{"formula": "V_O with added H near the a-SiO2/a-InGaZnO4 interface", "case": "in the amorphous SiO2, 1.5 Å away from interface 2", "xc": "DFT-HSE06", "remark": "one site in one model; includes a wider rearrangement of the stack; an unsure charge correction; the passivant doesn't stay bonded at the defect; binding against interstitial H probably comes from the glass's unlike sites, not an attraction; not checked against measurements", "E_bind (> 0 if bound) relative to interstitial H 4.1 Å into amorphous SiO2, EF at mid-gap (a-InGaZnO4) [eV]": 0.98}